DFT results

| Crystal | System | Functional | Remark | Result |
|---|---|---|---|---|
| an O vacancy in amorphous In-Zn oxide (In:Zn = 1:1) | mean over sites | DD-PBE0 | a learned potential made the glass; may be too deep; leaves out levels buried in the valence band, so may be too shallow; some of its traps are shallow in r2SCAN, and may ionise in a larger cell | ε_def − E_CBM (occupied Kohn-Sham level), q = 0 -1.55 eV |
| H_i in a-In-Ga-Zn-O (In:Ga:Zn = 1:4:1) | avg. over sites | DD-PBE0 | a learned potential made the glass; not checked against measurements; leaves out levels buried in the valence band, so may be too shallow; some of its traps are shallow in r2SCAN, and may ionise in a larger cell | filled Kohn-Sham defect level relative to the conduction band minimum (charge -1, as a hydroxyl beside two trapped electrons) -2.33 eV |
| an O vacancy in amorphous In-Zn oxide (In:Zn = 1:2) | mean over sites | DFT (r2SCAN) | a learned potential made the glass; probably too shallow; leaves out levels buried in the valence band, so may be too shallow; some of its traps are shallow in r2SCAN, and may ionise in a larger cell | ε_def − E_CBM (occupied Kohn-Sham level), q = 0 -0.41 eV |
| an O vacancy in amorphous InGaZnO4 of low density (5.24 g/cm³) | mean over 3 sites with 1 Ga + 2 Zn around the O site | hybrid DFT (HSE06) | a learned potential made the glass; probably too shallow; leaves out levels buried in the valence band | ε_def − E_CBM (occupied Kohn-Sham level), q = 0 -1.67 eV |
| H at an O vacancy site in amorphous In Ga oxide with In and Ga in the atomic ratio 3:1 | avg. over sites | DFT (r2SCAN) | a learned potential made the glass; not checked against measurements; leaves out levels buried in the valence band, so may be too shallow; some of its traps are shallow in r2SCAN, and may ionise in a larger cell | ε_def − E_CBM (occupied Kohn-Sham level), q = -1 -0.05 eV |
| H_i in a-In-Ga-Zn-O (In:Ga:Zn = 10:1:1) | avg. over sites | DFT (r2SCAN) | a learned potential made the glass; not checked against measurements; leaves out levels buried in the valence band, so may be too shallow; some of its traps are shallow in r2SCAN, and may ionise in a larger cell | filled Kohn-Sham defect level relative to the conduction band minimum (charge -1, as a hydroxyl beside two trapped electrons) -0.08 eV |
| H at an O vacancy site in amorphous In Ga oxide with In and Ga in the atomic ratio 1:5 | avg. over sites | DD-PBE0 | a learned potential made the glass; not checked against measurements; leaves out levels buried in the valence band, so may be too shallow; some of its traps are shallow in r2SCAN, and may ionise in a larger cell | ε_def − E_CBM (occupied Kohn-Sham level), q = -1 -2.46 eV |
| oxygen vacancy (V_O) in amorphous indium gallium zinc oxide with In:Ga:Zn = 5:1:3 | avg. over sites | DD-PBE0 | a learned potential made the glass; may be too deep; leaves out levels buried in the valence band, so may be too shallow; some of its traps are shallow in r2SCAN, and may ionise in a larger cell | ε_def − E_CBM (occupied Kohn-Sham level), q = 0 -1.65 eV |
| V_O defect in amorphous Ga2O3 | avg. over sites | DD-PBE0 | a learned potential made the glass; may be too deep; leaves out levels buried in the valence band, so may be too shallow | ε_def − E_CBM (occupied Kohn-Sham level), q = 0 -3.61 eV |
| single hydrogen atom at an oxygen vacancy site in amorphous In-Ga-Zn oxide, cation ratio In:Ga:Zn = 1:3:6 | avg. over sites | DD-PBE0 | a learned potential made the glass; not checked against measurements; leaves out levels buried in the valence band, so may be too shallow; some of its traps are shallow in r2SCAN, and may ionise in a larger cell | ε_def − E_CBM (occupied Kohn-Sham level), q = -1 -2.06 eV |
| H at an O vacancy site in amorphous Ga Zn oxide with Ga and Zn in the atomic ratio 1:2 | avg. over sites | hybrid DFT (HSE06) | a learned potential made the glass; not checked against measurements; leaves out levels buried in the valence band, so may be too shallow; some of its traps are shallow in r2SCAN, and may ionise in a larger cell | ε_def − E_CBM (occupied Kohn-Sham level), q = -1 -1.23 eV |